- Ta7Ir6 (R-3m): mBEEF electronic density of states near the Fermi level (within about 0.4 eV) 0.795 states/eV per atom
- stannite Cu2CdGeTe4, Pd_Cd, 1 in 4: DFT-HSE06 (remark: doubtful: it includes the strain energy of another functional's geometry) substitution energy 1.17 eV
- WPtAl (I-4m2), Ge_Al (next to 6 Pt and 6 W), 1 in 8: DFT-r2SCAN substitution energy 1.06 eV
- NbAlC (P4/nmm), neutral Va_Nb, 48-atom cell, from the pure elements: vdW-DF3-opt2 (remark: doubtful: it includes the strain energy of another functional's geometry) formation energy 3.48 eV